First-principles data

Compound & Symmetry & Functional & Result \\
\hline
monoclinic Ac5Pd2O12 & C2/m, No. 12 & DFT-r2SCAN & site-resolved magnetic moment (Pd) 0.13 Bohr magnetons \\
tetragonal TiFe2Co5 & I4/mmm, No. 139 & DFT-r2SCAN & site-resolved magnetic moment (Ti) -0.59 Bohr magnetons; site-resolved magnetic moment (Fe) 3.05 Bohr magnetons \\
monoclinic KCaTiCl6 & C2/c, No. 15 & r2SCAN+U+rVV10 & site-resolved magnetic moment (Ti) 0.84 Bohr magnetons \\
tetragonal Mn2Ni9Bi & P4/mmm, No. 123 & DFT-r2SCAN & site-resolved magnetic moment (Mn) 3.58 Bohr magnetons \\
orthorhombic Rb2CuFeSe4 & Fddd, No. 70 & r2SCAN+rVV10 & site-resolved magnetic moment (Cu) -0.11 Bohr magnetons; site-resolved magnetic moment (Fe) 2.97 Bohr magnetons \\
monoclinic Hg2CrTa2Se6 & C2/m, No. 12 & r2SCAN+rVV10 & site-resolved magnetic moment (Cr) 2.64 Bohr magnetons; site-resolved magnetic moment (Ta) -0.23 Bohr magnetons \\
monoclinic RbPuO(AsO4) & C2/c, No. 15 & DFT-r2SCAN & site-resolved magnetic moment (Pu) 3.46 Bohr magnetons \\
triclinic CuRe2O8 (copper(II) perrhenate) & P-1, No. 2 & r2SCAN+U+rVV10 & site-resolved magnetic moment (Cu) 0.76 Bohr magnetons \\
cubic Fr2KCeF6 & Fm-3m, No. 225 & r2SCAN+U & site-resolved magnetic moment (Ce) 0.93 Bohr magnetons \\
rhombohedral Ni3PtO6 & R3, No. 146 & r2SCAN+U & site-resolved magnetic moment (Pt) -0.17 Bohr magnetons \\
hexagonal ScSe (scandium monoselenide) & P-6m2, No. 187 & DFT-r2SCAN & site-resolved magnetic moment (Sc) 0.46 Bohr magnetons \\
tetragonal NiPdIO6 & P4_2nm, No. 102 & DFT-r2SCAN & site-resolved magnetic moment (Ni) 1.51 Bohr magnetons; site-resolved magnetic moment (Pd) -0.18 Bohr magnetons \\
Ba3CeTiS6 & R-3c & r2SCAN+rVV10 & site-resolved magnetic moment (Ce) 0.97 Bohr magnetons \\
monoclinic Cs2Np2PuTe6 & C2/m, No. 12 & r2SCAN+rVV10 & site-resolved magnetic moment (Np) 3.70 Bohr magnetons; site-resolved magnetic moment (Pu) 4.75 Bohr magnetons \\
cubic YCu3Pd4O12 & Im-3, No. 204 & DFT-r2SCAN & site-resolved magnetic moment (Cu) 0.57 Bohr magnetons; site-resolved magnetic moment (Pd) 0.13 Bohr magnetons; site-resolved magnetic moment (O) 0.08 Bohr magnetons \\
monoclinic KCoIrCl6 & C2, No. 5 & r2SCAN+U+rVV10 & site-resolved magnetic moment (Co) 2.67 Bohr magnetons \\
C16H26Cl2CoN2O2 & P-1 & r2SCAN+rVV10 & site-resolved magnetic moment (Co) 2.54 Bohr magnetons; site-resolved magnetic moment (Cl) 0.04 Bohr magnetons \\
trigonal LiScPuCl6 & P-31c, No. 163 & r2SCAN+U & site-resolved magnetic moment (Sc) 0.14 Bohr magnetons; site-resolved magnetic moment (Pu) 5.40 Bohr magnetons \\
Sr4YMg5 & P4/mmm & DFT-r2SCAN & site-resolved magnetic moment (Y) 0.12 Bohr magnetons \\
rhombohedral Y2NiCoO6 & R-3, No. 148 & r2SCAN+U & site-resolved magnetic moment (Ni) 1.55 Bohr magnetons; site-resolved magnetic moment (Co) 1.33 Bohr magnetons \\
VNi5Pd2 & Pbam & DFT-r2SCAN & site-resolved magnetic moment (V) -0.78 Bohr magnetons; site-resolved magnetic moment (Pd) 0.12 Bohr magnetons \\
monoclinic K2CeUTe4 & P2/m, No. 10 & r2SCAN+rVV10 & site-resolved magnetic moment (Ce) 1.05 Bohr magnetons; site-resolved magnetic moment (U) 2.81 Bohr magnetons \\
trigonal EuMgCdAs2 & P3m1, No. 156 & DFT-r2SCAN & site-resolved magnetic moment (Eu) 6.87 Bohr magnetons \\
monoclinic Li3MnPu2S6 & C2/m, No. 12 & DFT-r2SCAN & site-resolved magnetic moment (Mn) -4.39 Bohr magnetons; site-resolved magnetic moment (Pu) 4.33 Bohr magnetons \\
monoclinic Y6CoS5 & C2/m, No. 12 & DFT-r2SCAN & site-resolved magnetic moment (Co) -0.88 Bohr magnetons \\
monoclinic Hf4Fe2In5 & P2/m, No. 10 & DFT-r2SCAN & site-resolved magnetic moment (Fe) 1.49 Bohr magnetons \\
tetragonal VFe8 & I4/mmm, No. 139 & DFT-r2SCAN & site-resolved magnetic moment (V) -1.75 Bohr magnetons \\
BaCuV2O7 & Pnma & DFT-r2SCAN & site-resolved magnetic moment (Cu) 0.68 Bohr magnetons \\
cubic UCo2Zn20 & Fd-3m, No. 227 & DFT-r2SCAN & site-resolved magnetic moment (U) 2.34 Bohr magnetons; site-resolved magnetic moment (Co) -0.53 Bohr magnetons \\
tetragonal NaYbMo2O8 & I-4, No. 82 & DFT-r2SCAN & site-resolved magnetic moment (Yb) 0.94 Bohr magnetons \\
tetragonal TiV5Mn4 & P4/mmm, No. 123 & DFT-r2SCAN & site-resolved magnetic moment (Ti) 0.03 Bohr magnetons \\
MnPt6Zn & P4/mmm & DFT-r2SCAN & site-resolved magnetic moment (Mn) 4.04 Bohr magnetons \\